DFT results

Calculations on the (001) surface of Ca2AlMoO6 (space group P21/c) (ending in Ca2O2 over 2 O and, on the other side, ending in 2 O over AlMo) with r²SCAN+U yield a mean surface energy of 1.36 J/m², a filled surface states above valence top of 0.35 eV and a mean tensile surface stress averaged over directions of 1.1 N/m.
With r2SCAN, we obtain for the (100) surface plane of Sn$_7$Ir$_3$ (space group Im$\bar{3}$m, no. 229) (terminated by 2 Sn over IrSn$_4$ and, on the other side, terminated by IrSn$_4$ over Ir$_4$Sn$_4$) a mean surface energy of 0.88 J/m² and a mean tensile surface stress averaged over directions of 0.6 N/m.
Calculations on the (010) surface plane of Ni$_5$Ca$_6$O$_{15}$ (space group P2$_1$, no. 4) (terminated by Ca over O and, on the other side, terminated by Ca$_2$O over CaO) with r²SCAN+U yield a mean surface energy of 0.92 J/m², a filled surface states above valence top of 0.28 eV and a mean tensile surface stress averaged over directions of 0.6 N/m.
Calculations on the (10-10) surface of HgCdTe2 (space group P3m1) (ending in half a plane of HgTe over CdTe) with r²SCAN+rVV10 yield a mean surface energy of 0.38 J/m² and a mean tensile surface stress averaged over directions of 0.3 N/m.
Calculations on the (0001) surface of Fe3AlGe (space group R-3m) (ending in 2 Ge over Fe3Al and, on the other side, ending in Fe3Al over Fe3Al) with r2SCAN yield a mean surface energy of 1.56 J/m² and a mean tensile surface stress averaged over directions of 1.4 N/m.
With r2SCAN, we obtain for the (001) surface plane of CaP$_3$ (space group P$\bar{1}$, no. 2) (terminated by Ca over P and, on the other side, terminated by P over 2 P) a mean surface energy of 0.79 J/m² and a mean tensile surface stress averaged over directions of 1.0 N/m.
Calculations on the (010) surface of Zr3GaN (space group Cmcm) (ending in 2 Ga over 2 Zr and, on the other side, ending in 2 Zr over Zr) with r2SCAN yield a mean surface energy of 2.18 J/m² and a mean tensile surface stress averaged over directions of 1.6 N/m.
With r2SCAN, we obtain for the (10$\bar{1}$1) surface plane of IrO$_3$ (space group R$\bar{3}$c, no. 167) (terminated by O over O and Ir and, on the other side, terminated by O over Ir) a mean surface energy of 1.20 J/m² and a mean tensile surface stress averaged over directions of -0.7 N/m.